When wurtzite AlN with 12.5% Li and 12.5% V on the cation sublattice (cell and ions relaxed to zero stress, single Al₃₆Li₆V₆N₄₈ SQS cell) is calculated with r²SCAN+rVV10, the density is 3.260 g/cc.
We ran DFT-PBEsol on a-Ir₈₀B₂₀ (melt-quench model) (remark: a learned potential made the glass) and found that its density is 19.7 g/cc.
When solid In(C7H11N2)(Me)2 (C7H11N2 has SMILES CN(C)Cc1ccc[n-]1) (molecular crystal, space group P21/c, 4 formula units per primitive cell, hypothetical packing copied from the Al analogue) is calculated with rev-vdW-DF2 (remark: the real compound may be bridged, and far less volatile), the density is 1.621 g/cc and the unit-cell length along the unique axis is 8.955 Å.
We ran r²SCAN+rVV10 on ZrO₂ (Pca2₁) ((111) thin film under -3% biaxial strain) and found that its density is 6.254 g/cc and its effective infrared-active mode frequency is 323 1/cm.
We ran DFT-PBEsol on antisite mixing between the sublattices of orthorhombic RhSi (Pnma) (chemical long-range order 0.90 on a scale from 0 for random to 1 for ordered) (remark: a cell changed shape, which a film might not allow) and found that its density is 7.92 g/cc and its ΔV/V_0 vs. the defect-free crystal with equal site count (uncertainty ≥ 0.5 percentage points) is 1.7 %.
When gadolinium- and cerium-doped Pca2_1 ZrO₂ with the two dopants on 6.25% and 3.12% of the cation sites respectively and 1.56% of the O sites vacant for charge compensation (cell and ions relaxed to zero stress, single Zr₂₉Gd₂CeO₆₃ SQS cell) is calculated with r²SCAN+rVV10, the density is 6.170 g/cc and the effective infrared-active mode frequency is 290 1/cm.
When P42/nmc tetragonal Hf₀.₅Zr₀.₅O₂:(Ta,N), Ta on 3.12% of cation sites, N on 1.56% of anion sites (cell and ions relaxed to zero stress, single Zr₁₆Hf₁₅TaO₆₃N SQS cell) is calculated with r²SCAN+rVV10, the density is 8.325 g/cc and the effective infrared-active mode frequency is 171 1/cm.
When the tetragonal (P42/nmc) phase of HfO₂ doped with Fe on 18.8% of cation sites, with 4.69% of the O sites vacant for charge compensation (cell and ions relaxed to zero stress, single Hf₂₆Fe₆O₆₁ SQS cell) is calculated with r²SCAN+rVV10 (remark: the tetragonal cell is distorted, and is tetragonal only on average), the density is 9.518 g/cc and the effective infrared-active mode frequency is 254 1/cm.
When a random distribution of B on the Si sublattice of cubic NiSi₂ (Fm3̄m) (2.9 defects per 100 lattice sites, i.e. 4% of the Si sublattice) is calculated with DFT-PBEsol, the density is 4.90 g/cc and the ΔV/V_0 vs. the defect-free crystal with equal site count (uncertainty ≥ 0.5 percentage points) is -1.8 %.
When solid Sn(C10H21N2)(hmds) (C10H21N2 has SMILES CC(C)(C)N=CC[N-]C(C)(C)C) (molecular solid, space group P1̄, 2 f.u. per primitive cell, ordered approximation to the disordered crystal) is calculated with rev-vdW-DF2, the density is 1.337 g/cc.
We ran r²SCAN+rVV10 on the polar Pca2₁ phase of HfO₂ with 6.25 cat.% Si ((001)-oriented film at -2% biaxial strain, single Hf₃₀Si₂O₆₄ special quasirandom structure) and found that its density is 10.410 g/cc and its effective infrared-active mode frequency is 300 1/cm.
We ran r²SCAN+rVV10 on the tetragonal (P42/nmc) phase of ZrO₂ doped with Gd on 6.25% of cation sites, with 1.56% of the O sites vacant for charge compensation (-1% biaxial strain relative to the polar phase's (111) plane, lowest-energy orientation for this phase, one Zr₃₀Gd₂O₆₃ SQS cell) and found that its density is 6.256 g/cc and its effective infrared-active mode frequency is 223 1/cm.
When solid Ga2(C7H17N2)2Cl2H2 (C7H17N2 has SMILES CN(C)CC(C)(C)C[NH-]) (molecular solid, P21/c, 2 f.u. per primitive cell) is calculated with rev-vdW-DF2, the density is 1.510 g/cc and the unit-cell length along the unique axis is 8.199 Å.
When tetragonal (P42/nmc) Hf0.5Zr0.5O2 with S on 3.12% of the anion sites (cell and ions relaxed to zero stress, single Hf₁₆Zr₁₆O₆₂S₂ SQS cell) is calculated with r²SCAN+rVV10 (remark: the tetragonal cell is distorted, and is tetragonal only on average), the density is 8.112 g/cc.
When ZrO₂:Gd,F (P21/c monoclinic) with 12.5% cation-site Gd and 6.25% anion-site F (cell and ions relaxed to zero stress, single Zr₂₈Gd₄O₆₀F₄ SQS cell) is calculated with r²SCAN+rVV10, the density is 6.062 g/cc and the effective infrared-active mode frequency is 337 1/cm.
When w-Al₀.₆₇Sc₀.₃₃N:La with La at 16.7% of cation sites ((0001)-oriented film at +3% biaxial strain, single Al₂₄Sc₁₆La₈N₄₈ special quasirandom structure) is calculated with r²SCAN+rVV10, the density is 4.085 g/cc, the ω_eff,⊥ of the polar phonons (⊥ c) is 452 1/cm and the effective IR-active phonon frequency for E ∥ c is 382 1/cm.
When w-ZnO:Cd with Cd at 25% of cation sites ((0001)-oriented film at -1% biaxial strain, single Zn₃₆Cd₁₂O₄₈ special quasirandom structure) is calculated with r²SCAN+rVV10, the density is 6.163 g/cc, the ω_eff,⊥ of the polar phonons (⊥ c) is 390 1/cm and the effective IR-active phonon frequency for E ∥ c is 374 1/cm.
When ZrO₂ with the monoclinic P21/c structure and dual cation substitution by La (6.25%) and Ta (6.25%) (0% biaxial strain relative to the polar phase's (001) plane, lowest-energy orientation for this phase, one Zr₂₈La₂Ta₂O₆₄ SQS cell) is calculated with r²SCAN+rVV10, the density is 6.204 g/cc and the effective infrared-active mode frequency is 333 1/cm.
We ran rev-vdW-DF2 on bulk solid Al(C₇H₁₈N₂)H₃ (C₇H₁₈N₂ structure in SMILES: CN(C)CCCN(C)C) (chain structure, space group Pbca, 8 formula units per primitive cell) and found that its density is 1.013 g/cc, its length of the shortest crystallographic axis is 12.072 Å, its second largest of the lattice parameters a, b and c is 12.283 Å and its longest unit-cell edge is 14.172 Å.
When polar orthorhombic (Pca2_1) HfO₂, Si on 6.25% of cation sites, uncompensated O vacancies on 3.12% of O sites (cell and ions relaxed to zero stress, single Hf₃₀Si₂O₆₂ SQS cell) is calculated with r²SCAN+rVV10, the density is 10.229 g/cc and the effective infrared-active mode frequency is 308 1/cm.
We ran r²SCAN+rVV10 on wurtzite GaN with 25% Ca and 25% Sn on the cation sublattice (cell and ions relaxed to zero stress, single Ga₂₄Ca₁₂Sn₁₂N₄₈ SQS cell) and found that its density is 5.380 g/cc.